Computed values

When a surface Hf atom (bonded to 7 O; 1.6 Å below the adsorbate-free surface's top heavy atom) beside intact adsorbed aniline on hydroxylated (-111) surface of monoclinic HfO2 with 2.3 terminal and 2.3 bridging OH groups per nm² (θ = 0.76 nm⁻²) is calculated with r2SCAN on r2SCAN+rVV10 geometries, the Bader charge of Hf (ground state) is 2.68 e and the Bader charge of Hf (with the core hole, counting its charge) is 2.82 e.